DFT results

* Zr2InTe4 (P2/m): DFT (PBEsol) density of states within about 0.2 eV of the Fermi energy 0.470 states/eV per atom, isotropic shear modulus μ (Hill approximation) 18.67 GPa, VRH Young's modulus 45.98 GPa, ν (Hill average) 0.231, longitudinal wave velocity of the polycrystalline aggregate 2.975 km/s, isotropic aggregate VS 1.759 km/s
* Ti-Ni-Al compound TiNi2Al (#225): DFT (PBEsol) density of states within about 0.2 eV of the Fermi energy 0.854 states/eV per atom, mean Fermi speed 3.069 10⁵ m/s
* Ti3Mo2C2N3 (#160), at p = 8 GPa: rSCAN density of states within about 0.2 eV of the Fermi energy 0.412 states/eV per atom
* ordered In0.25Ga0.75Ni (#166), ε = +4.5% along [11-20], all other strain components zero: DFT (r2SCAN) density of states within about 0.2 eV of the Fermi energy 0.443 states/eV per atom, E_strained − E_unstrained 17.80 meV per atom, uniaxial stress σ (positive in tension) 9.441 GPa
* LaPdGeN (#129): DFT (r2SCAN) density of states within about 0.2 eV of the Fermi energy 0.395 states/eV per atom
* Co-Ru compound Co3Ru (#187): DFT (PBEsol) density of states within about 0.2 eV of the Fermi energy 1.015 states/eV per atom, mean Fermi speed 3.430 10⁵ m/s, DOS spin polarization near EF -20.70 %, largest atomic spin magnetic moment 1.608 μ_B, magnetocrystalline anisotropy K per atom (K > 0 for an easy axis) -0.062 meV per atom, uniaxial magnetocrystalline anisotropy constant Ku (positive for easy axis) -0.881 MJ/m³
* lead mercury telluride (PbHg2Te3) (#164): DFT (PBEsol) density of states within about 0.2 eV of the Fermi energy 0.358 states/eV per atom
* CrCo2Sn (Fm-3m): DFT (r2SCAN) density of states within about 0.2 eV of the Fermi energy 0.550 states/eV per atom, mean Fermi speed 2.578 10⁵ m/s, DOS spin polarization near EF 67.92 %, isotropic shear modulus μ (Hill approximation) 90.75 GPa, VRH Young's modulus 233.7 GPa, c11 255.9 GPa
* copper selenide (Cu2Se3) (#63): mBEEF density of states within about 0.2 eV of the Fermi energy 0.479 states/eV per atom
* ordered Ba0.5Ca0.5Ta0.5Nb0.5O3 (#216): HISS+SOC density of states within about 0.2 eV of the Fermi energy 0.227 states/eV per atom
* Cd-Pt-Al compound CdPt2Al (#123): WC density of states within about 0.2 eV of the Fermi energy 0.316 states/eV per atom, mean Fermi speed 7.642 10⁵ m/s
* Au-Al compound Au5Al (#123), +1.6% (001) biaxial strain: MS0 density of states within about 0.2 eV of the Fermi energy 0.271 states/eV per atom, mean in-plane stress σ∥ (positive = tensile) 1.566 GPa
* cobalt ruthenium phosphide (CoRuP2) (#11), ε = +1% along [010], all other strain components zero: DFT (r2SCAN) density of states within about 0.2 eV of the Fermi energy 0.280 states/eV per atom, E_strained − E_unstrained 1.103 meV per atom, uniaxial stress σ (positive in tension) 3.140 GPa
* Nb-Co-Ni-Ag compound NbCo3NiAg (#160), at p = 4 GPa: DFT (r2SCAN) density of states within about 0.2 eV of the Fermi energy 0.789 states/eV per atom, DOS spin polarization near EF -31.91 %, largest atomic spin magnetic moment 1.618 μ_B
* Co-Pt-Cu compound Co4Pt5Cu (#123), ε_biax = +3% in the (001) plane, all other strains zero: HISS density of states within about 0.2 eV of the Fermi energy 0.329 states/eV per atom, DOS spin polarization near EF -34.84 %, largest atomic spin magnetic moment 2.516 μ_B
* B2 RhGa (#221): rSCAN density of states within about 0.2 eV of the Fermi energy 0.390 states/eV per atom, mean Fermi speed 4.706 10⁵ m/s
* Ti-Ni-Ga compound TiNi6Ga (#123), under +3.6% shear between [100] and [001]: DFT (PBEsol) density of states within about 0.2 eV of the Fermi energy 0.784 states/eV per atom, E_strained − E_unstrained 6.239 meV per atom, shearing stress 5.008 GPa
* CrCl3 (chromic chloride) (#221): DFT (PBEsol) (remark: not the ground state) density of states within about 0.2 eV of the Fermi energy 1.216 states/eV per atom, mean Fermi speed 1.581 10⁵ m/s, DOS spin polarization near EF 99.90 %, largest atomic spin magnetic moment 2.623 μ_B; vs lab value: CrCl3 (vacancy-ordered CdCl2 type): ordered moment = 3 μB (for Cr)
* Co2HfGe2 (I4/mmm): DFT (LDA) density of states within about 0.2 eV of the Fermi energy 0.642 states/eV per atom
* CaCu2O3 (Cmmm): mTASK density of states within about 0.2 eV of the Fermi energy 0.306 states/eV per atom
* Nb-Ti-Mo compound Nb2TiMo (#123), uniaxially strained by -0.5% along [001]: DFT (r2SCAN) density of states within about 0.2 eV of the Fermi energy 1.280 states/eV per atom, mean Fermi speed 3.991 10⁵ m/s, E_strained − E_unstrained 0.433 meV per atom, uniaxial stress σ (positive in tension) -0.734 GPa
* GeSe (germanium(II) selenide) (#194): SCAN density of states within about 0.2 eV of the Fermi energy 0.161 states/eV per atom, mean Fermi speed 4.251 10⁵ m/s
* Sr2Ti2Sb2OF2 (#139): PBEsol+U density of states within about 0.2 eV of the Fermi energy 0.382 states/eV per atom
* calcium ruthenium carbide (CaRuC) (#129), at the lattice parameters of CaFeC: DFT (r2SCAN) density of states within about 0.2 eV of the Fermi energy 0.631 states/eV per atom